Q: What does r2SCAN give for Sc3PdC4 (scandium palladium carbide) (No. 71)?
A: The wavelength (dip in reflectance) is 430 nm and the reflectance (dip in reflectance) is 33 %.

Task: estimate the r2SCAN result for Y3Pd2Ga3Ge (yttrium palladium gallium germanide) (No. 189).
Answer: wavelength (dip in reflectance) 450 nm and reflectance (dip in reflectance) 47 %

Q: What does r2SCAN give for NiRu4Ga5 (P4/mmm)?
A: The wavelength (dip in reflectance) is 620 nm and the reflectance (dip in reflectance) is 35 %.

Task: estimate the r2SCAN result for Li3Hg2Tl intermetallic (No. 123).
Answer: wavelength (dip in reflectance) 550 nm and reflectance (dip in reflectance) 73 %